DFT results

We ran PBE+D3(BJ) on MgZn2O3 in P-3m1 and found that its V/N is 9.7 A^3/atom.
We ran DFT (PBEsol) on SnGe2 in P3m1 and found that its V/N is 26.7 A^3/atom.
We ran DFT (PBEsol) on InGa4N2Sb3 in R3m and found that its N(E) within ~0.2 eV of E_F is 0.219 states/eV per atom.
We ran PET-OMAD-S+D3(BJ) (machine-learned potential) on MoSTe in R3m (at a pressure of 2 GPa) and found that its lowest Γ-point phonon frequency excluding acoustic modes (imaginary reported as negative) is 166.5 1/cm.